{"formula": "amorphous InZnO_x (In/Zn = 1/2)", "case": "Zn atom (bonded to 4 O at 1.94 to 2.06 Å), defect-free, melt-quenched sample 6", "xc": "LAK on r2SCAN geometries", "remark": "such values missed their lab check; a learned potential made the glass", "⁶⁷Zn quadrupolar coupling constant C_Q [MHz]": -24.6}
{"formula": "amorphous GaZnO_x (Ga/Zn = 1/5)", "case": "Zn atom (bonded to 4 O at 1.91 to 2.02 Å), defect-free, melt-quenched sample 3", "xc": "r2SCAN with semicore states", "remark": "such values missed their lab check; a learned potential made the glass", "⁶⁷Zn quadrupolar coupling constant C_Q [MHz]": 13.9}